Compound, Space group, Case, Method, Remark, Result
wurtzite beryllium oxide, "P63mc, No. 186", "interstitial Cl (Cl_i) diffusion, +1 charge state", DFT-r2SCAN, -, "E_mig within the (0 0 1) plane 1.94 eV; Em (3D, upper bound) 1.99 eV"
2H-SnS2, P-3m1, "S migration by the vacancy mechanism, charge: -2, path: the easiest", HSE06 on a learned potential's paths, -, activation energy for migration 1.19 eV
W2C, P-31m, "W migration by the vacancy mechanism, path: the easiest", r2SCAN on a learned potential's paths, -, activation energy for migration 2.75 eV
zincblende boron arsenide, "F-43m, No. 216", "interstitial W (W_i) diffusion, neutral", DFT-HSE06, "In r2SCAN the search met a form with two or more host atoms on other elements' sites, 2.8 eV under the path's top", migration barrier for 3D percolation 3.49 eV